Calculated properties

Q: What does LDA give for ordered TiSi₀.₅Ge₀.₅ (space group Pmmm, #47)?
A: The lowest optical phonon at the zone centre (negative if imaginary) is 82.99 cm⁻¹.

Task: estimate the MACE-MPA-0 (machine-learned potential) result for filled skutterudite Fe₄LaSb₁₂.
Answer: volume 22.5 Å³ per atom

Q: What does PBE+D3 give for rock-salt indium monotelluride (remark: without LO-TO splitting)?
A: The highest zone-center phonon frequency is 81 cm⁻¹.

Task: estimate the PBE result for Hg4SSe2Te (space group P3m1) (on the lattice of Cd4SSe2Te).
Answer: bulk modulus 47 GPa

Task: estimate the r2SCAN result for a free-standing 2D crystal of BiSb₂ScTe₆ (remark: doubtful).
Answer: electron affinity 3.94 eV

Q: What does MACE-MPA-0 (machine-learned potential) give for ordered NiSi₀.₂₅Ge₀.₇₅ (space group Pm, #6) (+1% biaxial strain parallel to (010))?
A: The volume is 13.3 Å³ per atom.

Q: What does Stillinger-Weber (force field) give for Hg₄SSeTe₂ (space group Pm, #6)?
A: The shear modulus (Hill average) is 16.12 GPa, the Young's modulus (Hill average) is 43.55 GPa, the Poisson's ratio (Hill average) is 0.350, the longitudinal speed of sound in a polycrystal is 2.938 km/s, the transverse speed of sound in a polycrystal is 1.410 km/s and the elastic Debye temperature is 152.1 K.

Q: What does PBE give for Hf₃N₆Ti₂Zr (space group Pm, #6)?
A: The shortest distance from Ti to its first shell of neighbours is 2.170 Å and the longest distance from Ti to its first shell of neighbours is 2.259 Å.

Task: estimate the PBEsol result for GeInSbSe4 (space group I-4m2) (on the lattice of GeBiSbSe4).
Answer: calculated band gap 0.00 eV

Task: estimate the PET-MAD-S 1.6 (machine-learned potential) result for Ag₂InSn (space group P4/mmm, #123) (+2% biaxial strain parallel to (001)).
Answer: volume 21.3 Å³ per atom

Task: estimate the PBE result for trigonal tellurium (-0.75% uniaxial strain parallel to [112̄0]).
Answer: lowest optical phonon at the zone centre (negative if imaginary) 78.58 cm⁻¹

Task: estimate the PBE+D3(BJ) result for ordered In₀.₅Ga₀.₅S (space group P6̄m2, #187) (constrained to the InGaSe₂ lattice).
Answer: lowest optical phonon at the zone centre (negative if imaginary) 20.37 cm⁻¹